First-principles data

PBE predicts that Ga<sub>5</sub>Al<sub>3</sub>N<sub>8</sub> in Cm (+1.2% biaxial strain in the (001) plane) has a directional harmonic mean hole mass ⟨1/m<sub>h</sub>*⟩⁻¹ of 0.518 m₀, an E<sub>strain</sub> of 4.042 meV atom⁻¹ and a ⟨σ<sub>∥</sub>⟩ (tension positive) of 4.796 GPa.
HSE06 predicts that a 2D sheet of HfSTe (remark: doubtful) has a VBM depth below vacuum of 4.73 eV.
PBE+D3(BJ) predicts that W<sub>3</sub>MoSe<sub>4</sub>Te<sub>4</sub> in Pmm2 (-1% uniaxial strain along [001]) has a maximum distance from W to its first-shell neighbors of 2.709 Å and a mean ε<sub>trans</sub> of 0.200 %.
PBE+D3(BJ) predicts that V2O5 in P-1 has a lattice parameter a of 4.321 Å, a lattice parameter b of 6.579 Å, a cell length c of 6.693 Å, a D<sub>calc</sub> of 3.282 g/cm³, a ⟨d<sub>NN</sub>⟩ of 1.680 Å and a shortest bond length from O to its first coordination sphere of 1.597 Å. Experimentally, V2O5 (Pmmn) has a density of 3.357 g/cm³.
MACE-MPA-0 (machine-learned potential) predicts that NiAs-type chromium monotelluride (+2% uniaxial strain along [11-20], other dimensions held) has an E<sub>strain</sub> of 2.608 meV atom⁻¹ and a uniaxial stress (tension positive) of 1.774 GPa.
PBEsol gives VSn<sub>2</sub> in P6<sub>4</sub>22 (+1.2% uniaxial strain along [0001]) a density of electronic states g(E) within roughly 0.2 eV on either side of the Fermi level of 0.713 states/eV per atom, a degree of spin polarisation around E<sub>F</sub> of 30.03 %, a largest atomic spin magnetic moment of 0.532 μ_B, an E<sub>strain</sub> of 1.686 meV atom⁻¹ and a uniaxial stress (tension positive) of 2.201 GPa.
PET-OMat-S (machine-learned potential) gives Mn3CoNi8 in Pmmm a B<sub>0</sub> of 172 GPa.
SevenNet-0+D3(BJ) (machine-learned potential) predicts that Hg<sub>4</sub>SeTe<sub>3</sub> in P-43m (-1.2% uniaxial strain along [111]) has a cell volume per atom of 33.5 A^3/atom.